Task: estimate the HSE06+D3 result for an atomically thin sheet of MgPb2I6 [C2/m] (2-layer).
Answer: cleavage energy Ecl 0.12 J/m²

Task: estimate the rVV10 result for a sheet of CoBr2 [P-3m1] (2 layers).
Answer: cleavage energy Ecl 0.31 J/m²